MS2 gives GaAlP2 (No. 156) (-0.75% [11-20] uniaxial strain) a hole conductivity effective mass (directional harmonic mean) of 0.343 m0, a ΔE vs. the undeformed cell of 0.526 meV atom⁻¹ and an axial stress under uniaxial loading (tensile positive) of -1.072 GPa.